First-principles data

Task: estimate the DD-PBE0 on HSE06 geometries result for a Fe–B defect pair (Fe_Ga–B_Ga) in wurtzite GaN [P63mc] (charge -1, spin 2, about C1 symmetry, nucleus: Ga with 4 N at 1.91 to 2.00 Å, 3.09 Å from the atom with the most spin).
Answer: quadrupole coupling eQVzz/h of ⁶⁹Ga -16.4 MHz and net spin on the atom (in its Voronoi cell) 0.005 electrons